Simulation summary

| crystal | space group | case | method | density of states within about 0.2 eV of the Fermi level [states/eV per atom] |
|---|---|---|---|---|
| Sb2ScY | P-3m1, no. 164 | (11-20) face, d_slab = 12.6 Å | DFT (PBEsol) | 0.222 |